DFT results

Q: What does transition-state theory on r2SCAN+rVV10 (no better than guessing on published processes) give for the initial uptake of bis(ethylcyclopentadienyl)ruthenium after the inhibitor bis(dimethylamino)dimethylsilane (100 Pa; a full layer wherever it stays) on bare Ru(0001) as against amorphous SiO$_2$ with 4.1 × 10¹⁴ OH/cm² (precursor pressure at the surface 10 Pa) (remark: this method missed its lab check on sticking probabilities; first steps on ideal surfaces, not a film's selectivity; one patch of a glass that a learned potential made; the slab has a lower form; this approach missed its lab check on selectivity; uptake on Ru(0001) is rough; uptake on SiO2 may be too high)?
A: The log10 of the uptake rate on Ru(0001) over that on SiO2 (150 °C) is 30.6, the log10 of the uptake rate on Ru(0001) over that on SiO2 (250 °C) is 25.1 and the log10 of the uptake rate on Ru(0001) over that on SiO2 (350 °C) is 21.4.